{"compound": "interstitial H in a stack of monoclinic HfO2(010) between Mo(110) electrodes with 5.6 more O per nm²", "system": "in HfO₂ (monoclinic), d = 10.4 Å from the outer electrode plane at interface 2, 9.4x10^13 cm^-2", "method": "HSE", "remark": "one site in one model; another charge is nearly as low", "charge state at the electrode Fermi level [e]": -1, "number of electrons transferred from the defect to the electrode (Bader)": -0.38, "minimum bond length at the H atom (H–Hf bond) [Å]": 1.98, "Q_Bader(H) [e]": -0.53}
{"compound": "substitutional Rh on the Mo site in freestanding 2H-MoTe₂ monolayer", "method": "HSE", "remark": "such sites, shapes and spins missed their lab check", "Rh Bader charge, charge state 0 [e]": -0.34, "d_NN(Rh–Te), q = -1 [Å]": 2.61, "Rh Bader charge, charge state -1 [e]": -0.32}
{"compound": "low-density amorphous structure of InGaZnO₄ at 5.24 grams per cubic centimetre", "system": "O atom (bonded to 1 In, 1 Ga and 2 Zn at 1.90 to 2.13 Å), defect-free quenched configuration #4", "method": "r²SCAN", "remark": "such values missed their lab check; a learned potential made the glass", "NQCC C_Q for ¹⁷O [MHz]": 1.73, "asymmetry parameter of the nuclear quadrupole interaction": 0.71}
{"compound": "gaseous CHFI2⁻", "system": "doublet, anion of: fluorodiiodomethane", "method": "ωB97X-D3(BJ)", "Hirshfeld atomic charge of C [e]": -0.09, "Hirshfeld atomic charge of H [e]": 0.03, "Hirshfeld atomic charge of F [e]": -0.12, "least positive Hirshfeld charge at a single I center [e]": -0.64, "most positive I net atomic charge by Hirshfeld partitioning [e]": -0.18, "Hirshfeld atomic spin population of carbon": 0.49}
{"compound": "gaseous Si(tBu)F3", "system": "name: (tert-butyl)trifluorosilane", "method": "ωB97M-V without VV10//ωB97X-D3(BJ)", "remark": "not checked against measurements", "orientationally averaged static electronic polarizability [Å3]": 10.7}
{"compound": "OH/H-terminated AlN(101̄0) (one OH on each top-layer Al, one H on each top-layer N)", "system": "Cl atom (no bond to the surface; accepting an H bond from N, accepting 2 H bonds from O) of reacted SiCl4 (split into Cl3Si (on O) and Cl (with no bond to the surface)), adsorbate coverage of 1.08 per nm²", "method": "PBEsol ΔSCF on r²SCAN+rVV10 geometries", "remark": "not checked against measurements; the surface is metastable, as it has a lower form; other products may be lower", "Cl 2p3/2 core-level shift (CLS) from the line of Cl bound to Si in gas-phase SiCl₄ [eV]": -4.36}
{"compound": "gas-phase dissociative electron attachment e⁻ + HfCl3(acac) → HfCl3⁻ + acac", "system": "acac: acetylacetonato", "method": "B2GP-PLYP-D3(BJ)//ωB97X-D3(BJ)", "remark": "not checked against measurements", "thermochemical onset at 0 K [eV]": 4.47}
{"compound": "W in place of one Ir atom 0.6 Å below the Si-terminated IrSi(011) surface", "system": "axes b < a < c", "method": "rev-vdW-DF2", "vertical position of W above the clean surface's outermost atoms [Å]": -0.27, "W offset from the lattice site [Å]": 0.35, "shortest W–Si distance [Å]": 2.42, "shortest W–Ir distance [Å]": 2.55, "Bader charge on W [e]": 0.39, "maximal displacement magnitude among host atoms [Å]": 0.36}
{"compound": "Ir", "space_group": "Fm-3m", "system": "P migration by the interstitial mechanism, under 1 bar of P2, as if the solution stayed dilute and no compound formed", "method": "r²SCAN+rVV10 + harmonic transition-state theory on rescaled r²SCAN geometries and vibrations", "remark": "not checked against measurements; the small cell strains the interstitial, raising its energy; the small cell strains the saddle, raising its energy", "log10 permeability in atoms/(m·s) at 100 °C": -45.0, "log10 permeability in atoms/(m·s) at 400 °C": -17.1, "log10 permeability in atoms/(m·s) at 800 °C": -4.2}
{"compound": "interstitial Ru solute atom in hydrogenated amorphous silicon carbonitride SiCN:H (21% H)", "system": "most stable site in each amorphous cell, cell-averaged", "method": "HSE06 on r²SCAN geometries", "remark": "not checked against measurements; the glass is a bond-switching model; the guest binds to a flaw of the glass in some cells; charge or spin leaves the guest in some cells; this method may prefer other sites", "(2+/+) defect level above the top of the valence band [eV]": 0.23}
{"compound": "hydroxylated m-ZrO₂(1̄11) surface (4.5 bridging OH/nm²)", "system": "reaction O-H* + Ru(PhEt)(Et-chd) → O-Ru(Et-chd)(PhEt·H)* (Ru(PhEt)(Et-chd) = (1-ethyl-1,4-cyclohexadiene)(ethylbenzene)ruthenium), 1.33 nm² periodic slab, gas held at 10 Pa", "method": "transition-state theory on optB88-vdW//r²SCAN+rVV10", "remark": "r2SCAN+rVV10 missed its lab check on sticking probabilities; a higher saddle may lie on the way; a lower path may exist; the product can fall back, so it assumes a further step that takes 1 s; with estimated vibrations", "log10 of the net turnover frequency in s⁻¹ at 150 °C, neglecting competing reactions": -14.9, "log10 of the net turnover frequency in s⁻¹ at 250 °C, neglecting competing reactions": -15.0, "log10 of the net turnover frequency in s⁻¹ at 350 °C, neglecting competing reactions": -15.1, "log10 of the net turnover frequency in s⁻¹ at 450 °C, neglecting competing reactions": -15.1}
{"compound": "gas-phase dissociative electron attachment e⁻ + SiH2(NHMe2) → SiH(NHMe2) + H⁻", "method": "CCSD(T)//ωB97X-D3(BJ)", "remark": "not checked against measurements", "thermochemical onset at 0 K [eV]": 2.62}
{"compound": "N at the coincidence heterointerface of Rh(111) on Si-terminated 3C-SiC(111)", "system": "0.75 nm² of interface per solute atom, surface cell ratio 4:3, relative rotation 30°, residual SiC strain 0.7% / 0.7%", "method": "GGA-PBEsol", "remark": "the same calculation in r2SCAN missed its lab check; an idealized interface, with no sites tried inside the SiC; the conductor would break within itself first; includes a transfer of charge that parted faces wouldn't have", "Rice-Wang embrittlement energy per solute atom, signed negative for embrittlers and positive for cohesion enhancers, solute ending up on the SiC fracture surface [eV]": -2.30}
{"compound": "TiN (titanium(III) nitride)", "space_group": "Fm3̄m", "system": "Ni diffusing by the vacancy mechanism, at a N lattice site with a paired N vacancy, rich limits bounded by the pure elements or by spontaneously forming vacancies, no competing compounds included", "method": "PBEsol on r²SCAN geometries", "remark": "the same calculation in r2SCAN missed its lab check; diffusion in real samples may be far faster", "activation energy of diffusion with equilibrium vacancies, Ti-rich [eV]": 2.68, "activation energy of diffusion with equilibrium vacancies, N-rich [eV]": 5.22}
{"compound": "TiSi₂ (titanium disilicide)", "space_group": "Fddd", "system": "interstitial Ru diffusion, lattice parameters a < b < c", "method": "optB86b-vdW on r²SCAN geometries", "remark": "not checked against measurements", "migration barrier E_m (∥ [110]) [eV]": 0.39, "3D migration barrier [eV]": 0.49, "solution energy at the highest saddle point, relative to bulk Ru [eV]": 2.76}
{"compound": "V_O defect in amorphous In-Ga-Zn oxide, In/Ga/Zn = 4/1/1", "system": "realization no. 5 of the 174-atom cell", "method": "DD-PBE0 + transition-state theory with r²SCAN prefactors", "remark": "a learned potential made the glass; not checked against measurements; the highest saddle's energy is only estimated; a lower path may be missing", "log10(D [cm²/s]) (q = +2, T = 100 °C)": -22.4, "log10(D [cm²/s]) (q = +2, T = 200 °C)": -17.7, "log10(D [cm²/s]) (q = +2, T = 300 °C)": -14.6, "log10(D [cm²/s]) (q = +2, T = 400 °C)": -12.5}
{"compound": "amorphous HfO₂ with 6.7 OH per 100 Å² of surface", "system": "(cyclopentadienyl)tris(dimethylamido)hafnium adsorbed on a full inhibitor layer of butanoic acid (bound by nPrCOOH + OH* → C4H7O2* + H2O; 5.0 per nm²), less one molecule per cell,, 1.19 nm² periodic slab model", "method": "HSE06-D3(BJ)//r²SCAN+rVV10", "remark": "not checked against measurements; one patch of a glass that a learned potential made", "energy of molecular adsorption, with negative values meaning bound [eV]": -0.97}
{"compound": "a-SiO₂ functionalized with OH at 4.1 groups/nm²", "system": "N atom (in C6H20AlN3; bonded to H, 2 C and Al; donating an H bond to O) of reacted Al(NMe2)3 (turned into C6H20AlN3 (with H2 from the slab, on O)), adsorbate coverage of 0.69 per nm²", "method": "r²SCAN+rVV10", "remark": "one small patch, and a learned potential made the glass; the surface is metastable, as it has a lower form; other products may be lower", "r(N-H) [Å]": 1.06, "r(N-C) [Å]": 1.48, "r(N-Al) [Å]": 1.94, "H···A contact length of the donated hydrogen bond (A = O) [Å]": 1.60, "vertical position with respect to the top non-H surface atom prior to adsorption [Å]": 1.5}
{"compound": "Hf(NMe2)4 adsorbed on β-Si3N4(0001) with 6.0 NH2 and 6.0 NH per nm²", "system": "adsorbed as the whole molecule, 0.67 per square nanometre", "method": "r²SCAN+rVV10", "E_def,surf [eV]": 0.02, "adsorbate strain energy (distortion/interaction analysis) [eV]": 0.06, "interaction energy of the deformed adsorbate and surface [eV]": -1.00, "non-local van der Waals contribution to the adsorption energy [eV]": -0.60}
{"compound": "Al/Sc-terminated Al₃Sc(111) with adsorbed AlH(CH₃)Cl", "method": "rev-vdW-DF2", "remark": "this method missed its lab check; some starts fell apart, so it may be short-lived", "E_ad (negative = bound) [eV]": -1.71, "formation energy referenced to solid Al and gas-phase CH₄, HCl and H₂ [eV]": -1.73}
{"compound": "scission of chemisorbed SiF₂CH₃ into adsorbed SiFCH₃ and adsorbed F on CsCl-type RuSi(110) with Ru/Si termination", "method": "harmonic transition-state theory on optB88-vdW//rev-vdW-DF2", "remark": "the same calculation in rev-vdW-DF2 missed its lab check on barriers", "log10 k_f(200 °C) in s⁻¹": 5.5, "log10 k_f(300 °C) in s⁻¹": 6.7, "log10 k_f(400 °C) in s⁻¹": 7.6, "log₁₀(k_−1/s⁻¹), reverse step, per site with θ = 1 for each reacting adsorbate, T = 300 °C": 11.0}
{"compound": "wurtzite AlN containing 4.17 at.% boron relative to total cations", "system": "(0001) film, 0% epitaxial strain, one Al₄₆B₂N₄₈ SQS supercell", "method": "r²SCAN+rVV10", "remark": "this method missed its lab check", "in-plane optical dielectric constant (perpendicular to c)": 4.23, "high-frequency dielectric constant parallel to the c axis": 4.42}
{"compound": "C–O bond scission of adsorbed CO to C* and O* on Mo(110)", "method": "r²SCAN+rVV10//rev-vdW-DF2", "remark": "the same calculation in rev-vdW-DF2 missed its lab check", "activation energy (E_a) relative to the adsorbed reactant state [eV]": 0.90, "transition-state energy referenced to the vapour-phase reactant [eV]": -1.26}
{"compound": "Si (elemental silicon)", "system": "Ge at a substitutional site neighboring a vacancy, charge -1, spin 3/2, about C3v symmetry, nucleus: Ge with 3 Si at 2.44 Å, part of the defect, 3.43 Å from the atom with the most spin", "method": "r²SCAN on HSE06 geometries", "remark": "the ground state is unsure", "net unpaired spin inside the atomic Voronoi polyhedron [electrons]": 0.280}
{"compound": "gas-phase dissociative electron attachment e⁻ + Ir(C5Me5)(CO)2 → Ir(CO)2⁻ + C5Me5", "method": "ωB97M-V//ωB97X-D3(BJ)", "remark": "not checked against measurements", "thermochemical onset at 0 K [eV]": 2.44}
{"compound": "V_O defect in amorphous In-Ga-Zn oxide, In/Ga/Zn = 1/1/4", "system": "mean over sites, E_F = E_c, versus ½O₂", "method": "HSE06 (relaxed in HSE06)", "remark": "a learned potential made the glass; not checked against measurements", "charged-state formation energy (q = +2) [eV]": 3.54}
{"compound": "pre-reaction complex of the gas-phase reaction MoCl₅ + Si(CH₃)(OSiH₃)₃ → Mo(CH₃)Cl₄ + SiCl(OSiH₃)₃", "system": "doublet; second reactant: a molecular model of a methyl; surface modeled: a low-k organosilicate", "method": "ωB97X-D3(BJ)", "distance between the Si and Cl atoms that become bonded in the reaction [Å]": 3.44, "Mayer bond order of the Si–Cl bond formed in the reaction": 0.04}
{"compound": "interstitial O₂ in amorphous InGaZnO_x (In:Ga:Zn = 10:1:1)", "system": "mean over sites next to voids", "method": "r²SCAN", "remark": "a learned potential made the glass; not checked against measurements, and a related check on crystals missed", "(0/2−) defect level below the bottom of the conduction band [eV]": 0.18, "(0/−) defect level below the bottom of the conduction band [eV]": 0.27, "(−/2−) defect level below the bottom of the conduction band [eV]": 0.15}
{"compound": "B19 IrW", "system": "(001) surface orientation, in-plane transport direction orthogonal to [010], no grain boundaries, purely diffuse surface scattering", "method": "r²SCAN + a Boltzmann size-effect model", "remark": "not checked against measurements; its bulk resistivity comes from a calculation that missed its lab check", "resistivity of a 5 nm wide square wire at 295 K [uOhm cm]": 23.7, "resistivity of a 10 nm wide square wire at 295 K [uOhm cm]": 18.1, "resistivity of a 20 nm wide square wire at 295 K [uOhm cm]": 14.9}
{"compound": "bare Ru(0001) slab", "system": "C atom (in C8H10ORu; bonded to H, 2 C and Ru; one of 5 alike) of reacted RuCpEt(CO)2 (split into C8H10ORu (on Ru) and CO (on Ru)), adsorbate coverage of 0.99 per nm²", "method": "RPBE ΔSCF on r²SCAN+rVV10 geometries", "remark": "not checked against measurements; other products may be lower; a charge-transfer final state, so the main line may lie higher", "core-level C 1s binding-energy shift (relative to C bonded to H, 2 C and Ru in gaseous RuCpEt(CO)2, after adding the adsorbate-free surface's work function) [eV]": -1.09}
{"compound": "amorphous In-Zn oxide (In:Zn = 1:3)", "system": "O atom (bonded to 1 In and 3 Zn; 3.39 Å from the defect) at an O vacancy holding one H (charge -1; as H on metal; the missing O was bonded to 1 In and 3 Zn; nearest metals Zn at 2.0 Å, Zn at 2.1 Å, Zn at 2.4 Å, In at 2.5 Å and Zn at 3.1 Å)", "method": "LAK on r²SCAN geometries", "remark": "such values missed their lab check; a learned potential made the glass; it may ionize in a larger cell; metals trap two of the electrons, and in HSE06 such forms are almost never as stable as charge +1; includes a lasting rearrangement of the glass", "NQCC C_Q for ¹⁷O [MHz]": 2.05}
{"compound": "SiH₂Cl(ads) → SiHCl(ads) + H(ads) on Si-terminated NiSi₂(111)", "method": "rev-vdW-DF2", "silicon-hydrogen distance in the activated complex (bond being broken) [Å]": 1.74, "ν‡ (magnitude of the imaginary frequency, fixed slab) [1/cm]": 84, "net adsorbate charge at the transition state from Bader analysis [e]": -0.38, "E_ZPE(TS) − E_ZPE(IS) [eV]": -0.06}